## WRuO4 (P-421m), (100) surface, 9.5 Å film
r2SCAN results
electron affinity: 5.6 eV

## Al6As5P (010) (Cm), 6.0 Å film
PBE+D3(BJ) results
electron affinity: 4.9 eV

## SnSSe, sheet
MS2 results
remark: doubtful
electron affinity: 5.2 eV

## Hg2SSe (11-20) (P3m1), 4.3 Å film
PBE+D4 results
electron affinity: 4.2 eV